DFT results

According to DFT-HSE06, Au₅Zn₄Al (P4/mmm) has a calculated band gap of 0.00 eV.

According to HSEsol, Pb₅S₂SeTe₂ (I4mm) has a calculated band gap of 0.87 eV.

At the DFT-HSE06 level, GaAlNSb (Pm) shows a calculated band gap of 0.00 eV.

At the mBEEF level, C₄Te₆ (P2₁/c) shows a calculated band gap of 0.66 eV.

At the DFT-HSE06 level, TiBi (P6₃/mmc) (NiAs-type starting geometry) shows a calculated band gap of 0.00 eV.

At the DFT (LDA) level, Ti2InSi (P4/mmm) (on the lattice of Ti2InGa) shows a calculated band gap of 0.00 eV.

At the DFT-r2SCAN level, NaCuIn₂Se₄ (I-42m) shows a calculated band gap of 0.40 eV.

At the v2-sregTM level, Pb₃CdSeTe₃ (Cm) ((001) plane strained biaxially by +3%) shows a calculated band gap of 0.81 eV.

At the DFT-HSE06 level, SrBi2HfO6 (R3) shows a calculated band gap of 4.27 eV.

According to HSE06+D3, C₁₂H₆N₂O₂S (P2₁/c) (pressure: 2 GPa) has a calculated band gap of 2.82 eV.

According to HSE12s, Ti₂S₃Te (P3m1) has a calculated band gap of 0.00 eV.

At the DFT-r2SCAN level, Ru₃Co₄Sn₂ (P-3m1) (remark: not the ground state) shows a calculated band gap of 0.00 eV.

According to DFT-HSE06, TaNbNi4 (P-3m1) has a calculated band gap of 0.00 eV.

According to DFT-HSE06, Cr₄Mn₂CAs (P-3m1) has a calculated band gap of 0.00 eV.

At the HSE06+D3 level, Si₂H₆Zn (P2₁/c) shows a calculated band gap of 3.50 eV.

At the DFT-HSE06 level, Cr₂MoVN₄ (P-6m2) (ordered, space group P-6m2, 18% unlike pairs) shows a calculated band gap of 0.00 eV.

At the DFT-r2SCAN level, CaMgV₄O₁₀ (Amm2) shows a calculated band gap of 1.18 eV.

According to HSEsol, W (Im-3m) has a calculated band gap of 0.00 eV. Experiment gives it a band gap of 0 eV (a metal, no gap).

According to r²SCAN+D4, In₂GaSe₂S (P3m1) (+3.6% shear, axes [1-100] and [0001]) has a calculated band gap of 0.97 eV.

At the DFT (LDA) level, LaNiCoSn2 (P4/nmm) shows a calculated band gap of 0.00 eV.

According to DFT-PBEsol, Sr₂Mg₂ZnHg₃Si₄ (P1) (ordered, space group Cm, 39% unlike pairs) has a calculated band gap of 0.00 eV.

At the DFT-HSE06 level, RuAsSe (P2₁) (biaxially strained by +3% in the (001) plane, cell otherwise fixed) shows a calculated band gap of 1.71 eV.

At the HSE06@PBE level, MoSeTe (Cm) (-1.5% biaxial strain in the (100) plane, other dimensions held) shows a calculated band gap of 1.18 eV.

At the HSEsol+SOC level, Fr₂ZnCdAs₂ (P-6m2) ((0001) plane strained biaxially by +1%) (remark: doubtful: so small a gap may close between the k-points) shows a calculated band gap of 0.04 eV.

At the r²SCAN+D3(BJ) level, Zr₂NbPtS₈ (Imm2) shows a calculated band gap of 0.00 eV.

At the PBEsol+D3(BJ) level, Sr4Te3S (Pm-3m) (+2% uniaxial strain along [001]) shows a calculated band gap of 1.76 eV.

At the DFT-PBEsol level, monoclinic CaGe₂O₅ (+5.4% shear, axes [100] and [010]) shows a calculated band gap of 2.66 eV.

According to DFT-HSE06, Fe2Mg2OTe3 (P-4m2) (spins parallel) has a calculated band gap of 0.00 eV.

According to DFT-r2SCAN, La₂Y₃LuO₉ (P3m1) ((10-10) plane strained biaxially by -0.8%) has a calculated band gap of 4.43 eV.

According to DFT (LDA), SrIr₃In₂ (P6/mmm) has a calculated band gap of 0.00 eV.

At the DFT-PBEsol level, NiFe₃O₆ (Cmmm) (remark: not the ground state; doubtful) shows a calculated band gap of 0.00 eV.

At the HSEsol level, Ca₂PtCuAl₄ (Amm2) (cell parameters taken from Ba₂PtCuAl₄) shows a calculated band gap of 0.00 eV.